| Compound | Space group | System | Theory | Remark | Result |
|---|---|---|---|---|---|
| Ti vacancy on Si/Ti-terminated C54 TiSi2(100) | - | truncated-bulk surface, axes chosen with a < b < c | r²SCAN | not checked against measurements; a lower path may exist; may depend on the cell's size; may not be converged with the cell's size; this ideal face wouldn't be stable in equilibrium | jump attempt frequency along [01̄1] in Vineyard's harmonic transition state theory 5.6 THz; magnitude of the imaginary frequency at the saddle point, along [01̄1] 2.2 THz |
| adsorbed atomic Mo on the Si-terminated surface of (101)-oriented C11b MoSi₂ | - | most stable bulk-truncated termination | r²SCAN | not checked against measurements; this ideal face wouldn't be stable in equilibrium | jump attempt frequency along [010] in Vineyard's harmonic transition state theory 16 THz; magnitude of the imaginary frequency at the saddle point, along [010] 2.4 THz |
| Al₃Ir | P6₃/mmc | aluminum-on-iridium-site plus iridium monovacancy pair | r²SCAN | not checked against measurements; its lowest form is Al vacancy plus 2 × Al on Ir's site; a lower path may exist; may depend on the cell's size; may not be converged with the cell's size; the crystal distorts easily, so it may depend on the cell; an unusually large prefactor, for which the harmonic approximation is untested | Vineyard attempt frequency in the basal plane 530000 THz |